First-principles data

- K2MgGeS4 (I-42m): HSE electron effective mass 0.68 m_e
- SrGeBr6 (Fm-3m): BEEF-vdW formation energy -1.1 eV/atom